transition-state theory on rev-vdW-DF2//r2SCAN+rVV10 (no better than guessing on published processes) gives the initial uptake of MoO2Cl2 after the inhibitor acetylacetone (enol) (100 Pa; a full layer wherever it stays) on pristine Mo(110) against AlN(0001) whose top-layer Al atoms carry NH2 (75%) or NH3 (25%) (under 10 Pa of precursor) (remark: this method missed its lab check on sticking probabilities; first steps on ideal surfaces, not a film's selectivity; the limits are for a further step that takes 1 s or no time; this approach missed its lab check on selectivity; uptake on AlN is rough; uptake on Mo(110) is rough) a lower limit of log10 of the uptake rate on Mo(110) over that on AlN (250 °C) of -3.2, a lower limit of log10 of the uptake rate on Mo(110) over that on AlN (400 °C) of -2.5, a lower limit of log10 of the uptake rate on Mo(110) over that on AlN (550 °C) of -4.1, a upper limit of log10 of the uptake rate on Mo(110) over that on AlN (250 °C) of -0.1, a upper limit of log10 of the uptake rate on Mo(110) over that on AlN (400 °C) of -0.1 and a upper limit of log10 of the uptake rate on Mo(110) over that on AlN (550 °C) of 0.4.
RPBE//rev-vdW-DF2 predicts that BC on the (0001) surface of ruthenium (remark: the same calculation in rev-vdW-DF2 missed its lab check) has a formation energy (against BH3(g), CH4(g) and H2(g)) of 0.67 eV.
harmonic transition-state theory on RPBE//rev-vdW-DF2 gives the reaction Ti(N(CH3)2)2* + H* → Ti(N(CH3)2)* + HN(CH3)2* on Si-terminated C49-TiSi2(021) (axes a < c < b) (remark: the saddle is only one stage's, and another may be higher; DFT didn't follow the whole path) a log10 of the forward rate constant in s⁻¹ (200 °C, per site at unit coverages) of 0.7, a log10 of the forward rate constant in s⁻¹ (300 °C, per site at unit coverages) of 3.1, a log10 of the forward rate constant in s⁻¹ (400 °C, per site at unit coverages) of 4.8 and a log10 of the backward rate constant in s⁻¹ (300 °C, per site at unit coverages) of 0.9.
B3LYP-D4/C-PCM predicts that the aqueous cleavage of the Si-O bond of Si(OH)-O at a bridgehead of the cage Si(OSiH2O)3SiH (a cluster model of SiO2) by HF with H3O⁺ (3 more waters included explicitly, 1 mol dm⁻³ etchant with its components already associated, proceeds associatively) (remark: this method missed its lab check) has a Gibbs energy rise at 25 °C (between the two points that set ωB97M-V's barrier) of 75.8 kJ/mol.
HSE06 gives N_O + F near the interface of amorphous Al2O3 on amorphous InGaZnO4 (a-InGaZnO4 side of interface 1, d = 6.5 Å) (remark: one site in one model; the glass itself may hold the carrier; includes a wider rearrangement of the stack; this method missed its lab check) a transition level above valence band of amorphous InGaZnO4 (0/-2) of 2.38 eV.
transition-state theory on r2SCAN+rVV10 gives bis(cyclopentadienyl)cobalt adsorbed on a full inhibitor layer of acetic acid (bound by AcOH + OH* → C2H3O2* + H2O; 3.4 per nm²), less one molecule per cell, on amorphous SiO2 with 4.1×10¹⁴ OH/cm² (1.45 nm² of surface per supercell) (remark: not checked against measurements; one patch of a glass that a learned potential made; the slab has a lower form; with estimated vibrations) a Arrhenius activation energy of molecular desorption (250 °C) of 0.50 eV, a log10 of the prefactor of molecular desorption in s⁻¹ (250 °C) of 16.2, a log10 of the rate constant of molecular desorption in s⁻¹ (150 °C) of 10.2, a log10 of the rate constant of molecular desorption in s⁻¹ (250 °C) of 11.4 and a log10 of the rate constant of molecular desorption in s⁻¹ (350 °C) of 12.1.
PBE0-D3(BJ)//ωB97X-D3(BJ) predicts that the gas-phase dissociation GaF3(py) → GaF2(py) + F (py: pyridine) (remark: not checked against measurements) has a bond dissociation energy at 0 K of 5.49 eV.
PBEsol ΔSCF on r2SCAN+rVV10 geometries gives a Br atom (bonded to Ti; accepting 2 H bonds from N; one of 4 alike) of intact adsorbed TiBr4 on β-Si3N4(0001) with 6.0 NH2 and 6.0 NH per nm² (coverage 0.67 per nm²) (remark: its lab check passed, but had no case like this; less sure, as electrons probably drifted into a level that the hole pulls down) a core-level Br 3d5/2 binding energy (from the vacuum level of the adsorbate-free surface, calibrated to one measured line) of 72.91 eV.
LAK on r2SCAN geometries predicts that an O atom (bonded to 1 In, 1 Ga and 2 Zn; 2.99 Å from the defect) at interstitial H (charge -1; as H on metal; nearest metals Zn at 1.6 Å, Zn at 1.9 Å, Zn at 2.8 Å, Zn at 3.0 Å and In at 3.1 Å) in amorphous multicomponent oxide with In, Ga and Zn cations in a mole ratio of 2:1:3 (remark: such values missed their lab check; a learned potential made the glass; the structure isn't a minimum in HSE06; usually not the lowest form at this charge) has a quadrupole coupling C_Q of ¹⁷O of -3.47 MHz.
LAK on r2SCAN geometries gives an O atom (bonded to 4 Zn at 1.91 to 2.02 Å) in amorphous In-Zn-O with In:Zn = 1:5 (quenched structure 2, no defects) (remark: such values missed their lab check; a learned potential made the glass) a quadrupole coupling C_Q of ¹⁷O of 3.26 MHz.
r2SCAN+rVV10 gives AbA/CaC/AbA-stacked 3-layer MoS2 (anions in capital letters, lowest plane first, gate-doped equally from both sides, carrier distribution at 300 K, atoms not allowed to move) (remark: not checked against measurements) a share of the carriers on layer 1 from the bottom with 0.3×10¹³ holes per cm² of 0.23, a share of the carriers on layer 2 from the bottom with 0.3×10¹³ holes per cm² of 0.55, a share of the carriers on layer 3 from the bottom with 0.3×10¹³ holes per cm² of 0.23, a share of the carriers on layer 1 from the bottom with 0.3×10¹³ electrons per cm² of 0.18, a share of the carriers on layer 2 from the bottom with 0.3×10¹³ electrons per cm² of 0.64 and a share of the carriers on layer 3 from the bottom with 0.3×10¹³ electrons per cm² of 0.18.
r2SCAN predicts that an O atom (bonded to 2 In and 1 Zn; 3.03 Å from the defect) at an O vacancy (charge 0; the missing O was bonded to 1 In, 1 Ga and 1 Zn; nearest metals Ga at 1.6 Å, Zn at 1.7 Å, In at 2.3 Å, In at 3.0 Å and Zn at 3.1 Å) in amorphous multicomponent oxide with In, Ga and Zn cations in a mole ratio of 4:2:3 (remark: such values missed their lab check; a learned potential made the glass) has a quadrupole coupling C_Q of ¹⁷O of 5.16 MHz and a field-gradient asymmetry η of 0.32.
PBEsol gives wurtzite-type Al0.67Sc0.33N with lanthanum substituted on 16.7% of the cation sites ((0001) film, equibiaxial strain +2%, one SQS realization, cell contents Al24Sc16La8N48) (remark: the same calculation in r2SCAN+rVV10 missed its lab check) an electromechanical coupling kt² of 21.0 %.
ωB97M-V/C-PCM//B3LYP-D4 gives the aqueous reaction of NH3 with SiF3–NHSiH3 (a molecular model of silicon nitride) to cleave the Si–N linkage (explicit solvation by 3 further H2O, 1 mol dm⁻³ etchant, by an associative mechanism) (remark: this method missed its lab check) a Gibbs energy of the reactant complex relative to the separated reactants (25 °C) of 49.7 kJ/mol, a Gibbs energy of the first intermediate relative to the separated reactants (adduct, 25 °C) of -32.7 kJ/mol, a Gibbs energy of the second transition state relative to the separated reactants (H transfer, 25 °C) of 4.9 kJ/mol, a Gibbs energy of the second intermediate relative to the separated reactants (adduct, 25 °C) of -17.1 kJ/mol, a Gibbs energy of the third transition state relative to the separated reactants (Si-N forms, 25 °C) of 13.8 kJ/mol and a Gibbs energy of the third intermediate relative to the separated reactants (adduct, 25 °C) of -36.4 kJ/mol.
LAK on r2SCAN geometries predicts that an O atom (bonded to 2 Ga and 1 Zn at 1.86 to 2.04 Å) in amorphous Ga-Zn-O with Ga:Zn = 2:1 (quenched structure 1, no defects) (remark: such values missed their lab check; a learned potential made the glass) has a quadrupole coupling C_Q of ¹⁷O of 3.87 MHz.
B3LYP-D4/C-PCM predicts that the first transition state in the aqueous cleavage of the Ge-Ge bond of Ge(GeH3)(OH)2-GeH3 (a cluster model of germanium) by HF with H3O⁺ (3 further explicit waters, etchant at 1 mol/L, its parts already together, associative path; at this point: Ge-F forms and 2 H transfers) has a Ge-Ge distance (bond to the leaving group) of 2.437 Å, a magnitude of the imaginary frequency of 126 cm-1, a Ge-F distance (forming bond) of 2.227 Å and an angle between the forming bond and the bond to the leaving group of 84 degrees.
RPBE on rescaled r2SCAN geometries gives a free-standing 0.48 nm diameter [100] nanowire of AlPt (No. 198) (Al3Pt3 per period, 6 atoms in total) (remark: this method missed its lab check on elements' work functions; partly reconstructed from the ideal cut) a work function of 4.38 eV.
HSE06 predicts that P_i in zinc-blende InSb (No. 216) has a distance from the P atom to its nearest neighbour, In (charge +1) of 2.46 Å.
rev-vdW-DF2//PBE0-D3(BJ) gives the gas-phase reaction CH3NHCH2CH2N(CH3)CH3 → CH3N(CH3)CHCH2 + CH3NH2 (remark: not checked against measurements) a reaction enthalpy at 298 K of 34.5 kJ/mol.
PBEsol on HSE06 geometries predicts that a vacancy of In in zinc-blende InP (F-43m) (charge -1, spin 1, about C2v symmetry, nucleus: In with 4 P at 2.51 to 2.59 Å, 4.91 Å from the atom with the most spin, mean of 2 alike) (remark: a lower, rearranged state exists; the ground state is unsure) has a net spin on the atom (in its Voronoi cell) of 0.000 electrons.
ωB97M-V//ωB97X-D3(BJ) gives the gas-phase dissociation BFBr2⁻ → BFBr + Br⁻ (remark: not checked against measurements) a dissociation energy at 0 K of 1.49 eV.
LAK on r2SCAN geometries predicts that an O atom (bonded to 2 In and 1 Zn; 3.39 Å from the defect) at interstitial H (charge +1; as a hydroxyl; nearest metals In at 2.6 Å, In at 2.7 Å, Zn at 2.7 Å, Zn at 2.8 Å and Zn at 3.0 Å) in amorphous multicomponent oxide with In, Ga and Zn cations in a mole ratio of 2:1:2 (remark: such values missed their lab check; a learned potential made the glass) has a quadrupole coupling C_Q of ¹⁷O of 4.16 MHz.
PBE0-D3(BJ)//ωB97X-D3(BJ) predicts that the reactant complex of the gas-phase protolysis RhCl(PF3)2 + CH3OH → Rh(CH3O)(PF3)2 + HCl (singlet) (remark: not checked against measurements) has an enthalpy at 298 K relative to the separated reactants of -108.2 kJ/mol.
harmonic transition-state theory on RPBE//rev-vdW-DF2 predicts that CH2NH(ads) → CHNH(ads) + H(ads) on Si-terminated Mo5Si3(110) has a log10 of the forward rate constant in s⁻¹ (200 °C) of 2.1, a log10 of the forward rate constant in s⁻¹ (300 °C) of 4.1, a log10 of the forward rate constant in s⁻¹ (400 °C) of 5.5, a log10 of the backward rate constant in s⁻¹ (300 °C, per site at unit coverages) of 4.9 and a log10 of the reaction probability per collision from the gas (300 °C) of -2.7.
HSE06 ΔSCF on r2SCAN geometries gives the nearest metal to an H on metal at an O vacancy holding one H (charge +1) in amorphous InGaZnO4 cooled from the melt at 3 K/ps (remark: not checked against measurements; a learned potential made the glass; without the cell's charged background, about 0.2 eV higher per unit of positive charge; some sites include a lasting rearrangement of the glass) a core-level In 3d binding-energy shift (relative to its element's mean in the defect-free film, mean over 5 sites where that is In) of 0.20 eV, a core-level In 3d binding-energy shift (relative to its element's mean in the defect-free film, lowest of 5 sites where that is In) of -0.30 eV, a core-level In 3d binding-energy shift (relative to its element's mean in the defect-free film, highest of 5 sites where that is In) of 0.74 eV, a core-level Zn 2p binding-energy shift (relative to its element's mean in the defect-free film, mean over 7 sites where that is Zn) of 0.25 eV, a core-level Zn 2p binding-energy shift (relative to its element's mean in the defect-free film, lowest of 7 sites where that is Zn) of -0.12 eV and a core-level Zn 2p binding-energy shift (relative to its element's mean in the defect-free film, highest of 7 sites where that is Zn) of 0.73 eV.
ωB97X-D3(BJ) gives gaseous SnHBr3⁺ (doublet, cation of: tribromohydridotin) a zero-point energy of 0.257 eV, a lowest harmonic wavenumber of 64 cm-1 and a highest harmonic wavenumber of 2080 cm-1.
r2SCAN+rVV10 predicts that one Sr atom on a substrate-free 1T-SnS2 single layer with an isolated S vacancy in the upper atomic plane of S (binding site reached from above the sheet) (remark: this method missed its lab check) has a height above the sheet's mid-plane of 2.74 Å.
HSE06 (partly with r2SCAN force constants) + T-matrix and Boltzmann transport predicts that S on N's site in BN (F-43m) (charge +1, no free-carrier scattering) (remark: the same calculation in r2SCAN missed its lab check on dopants that give free carriers; the defect's scattering is probably a little low) has a lattice thermal conductivity at 300 K (1e17 defects/cm³) of 904 W/(m K), a lattice thermal conductivity at 300 K (1e18 defects/cm³) of 894 W/(m K), a lattice thermal conductivity at 300 K (1e19 defects/cm³) of 821 W/(m K), a lattice thermal conductivity at 300 K (1e20 defects/cm³) of 564 W/(m K) and a lattice thermal conductivity at 300 K (1e21 defects/cm³) of 267 W/(m K).
r2SCAN+rVV10 predicts that a shorted capacitor of wurtzite Al0.67Sc0.33N (0001) on Ti-ended TiN(111) and under Al(111) (8 cation planes thick, ordered alloy with zigzag chains of the rarer cation, rock-salt TiN and fcc Al strained to fit the film, abrupt single-domain model, polarized away from the top interface, at the interface that the polarization points away from) (remark: not checked against measurements; the bottom electrode is strained by up to 5.6%; an electrode reconstructed) has an areal density of contacts from the film's N to the electrode's Al of 10.9 per nm², a shortest length of contacts from the film's N to the electrode's Al of 1.92 Å, a mean length of contacts from the film's N to the electrode's Al of 1.94 Å, an areal density of contacts from the film's Sc to the electrode's Al of 14.5 per nm², a shortest length of contacts from the film's Sc to the electrode's Al of 2.96 Å and a mean length of contacts from the film's Sc to the electrode's Al of 3.26 Å.
ωB97M-V/C-PCM//B3LYP-D4 gives the aqueous reaction of the HF2⁻ ion with Ti(OH)3–OSi(OH)3 (a molecular model of titanium silicate) to cleave the Ti–O linkage (microsolvated by 3 additional H2O, etchant at 1 M, associative route (new group binds the metal first), not the lowest identified) (remark: this method missed its lab check; the metal has fewer neighbors than in many solids, so may react far more easily than its film; the metal may hold too few waters; ωB97M-V's barriers on metals are below measured ones; forms with a further bridge, which can be much lower, were left out) a Gibbs energy barrier at 25 °C (largest rise from the reactants or any minimum reached first) of 68.1 kJ/mol.
ωB97M-V/SMD//B3LYP-D4 predicts that the first intermediate along the reaction coordinate for breaking the Si-N bond of SiF3-NHSiH3 (a cluster representing silicon nitride) with OH⁻ in aqueous medium (3 further explicit waters, etchant at 1 mol/L, associative path; at this point: adduct) has a Si-N Wiberg bond order (bond to the leaving group) of 0.73, an intrinsic atomic orbital charge on the central Si of 1.95 e, an intrinsic atomic orbital charge on the leaving N of -1.19 e and a Si-O Wiberg bond order (new bond) of 0.69.
r2SCAN+rVV10 gives the reaction H* + H* → H2(g) (recombinative desorption; both atoms leave one Si atom) with both atoms from the first of two neighbouring top atoms that aren't dimerised (SiH-H and SiH-H) on H-covered Si(001)-2×1 (2.36 nm² cell) (remark: not checked against measurements) a reaction energy (to the separated products) of 1.74 eV and a reaction energy (to the adsorbed products, before desorption) of 1.92 eV.